Task: estimate the r2SCAN+rVV10 result for Ru2BiO5 (#14).
Answer: magnetic moment 0.06 μB per atom

Q: What does r2SCAN+rVV10 give for Nb2HfO7 (#8)?
A: The magnetic moment is 0.00 μB per atom.

Task: estimate the r2SCAN+rVV10 result for ordered Mg0.5Zn0.5Sb (#131).
Answer: magnetic moment 0.00 μB per atom

Task: estimate the DFT-r2SCAN result for Fe2CoCa2N3 (#56).
Answer: magnetic moment 0.00 μB per atom

Task: estimate the DFT-r2SCAN result for Sn2RhCr (#4).
Answer: magnetic moment 0.00 μB per atom

Q: What does r2SCAN+rVV10 give for Ga2C2ON4 (#148)?
A: The magnetic moment is 0.00 μB per atom.

Task: estimate the DFT-r2SCAN result for MoPdBa2Te4 (#1).
Answer: magnetic moment 0.00 μB per atom

Task: estimate the DFT-r2SCAN result for ordered LaIn0.5Al0.5 (#225).
Answer: magnetic moment 0.00 μB per atom

Task: estimate the r2SCAN+rVV10 result for YRu3P4 (P21/c).
Answer: magnetic moment 0.00 μB per atom

Q: What does r2SCAN+rVV10 give for Ba2(AsO4)F (C2/m)?
A: The magnetic moment is 0.00 μB per atom.

Q: What does DFT-r2SCAN give for Tc2LaKO6 (#155)?
A: The magnetic moment is 0.00 μB per atom.

Task: estimate the DFT-r2SCAN result for WRu40Si39 (I4/m).
Answer: magnetic moment 0.00 μB per atom

Q: What does DFT-r2SCAN give for Ga3Ge2 (Cmmm)?
A: The magnetic moment is 0.00 μB per atom.

Q: What does DFT-r2SCAN give for Tl5Au2Tc (#11)?
A: The magnetic moment is 0.00 μB per atom.

Task: estimate the r2SCAN+rVV10 result for Hf2TeO6 (P-1).
Answer: magnetic moment 0.00 μB per atom

Task: estimate the DFT-r2SCAN result for CaMgO2 (calcium magnesium dioxide) (#166).
Answer: magnetic moment 0.00 μB per atom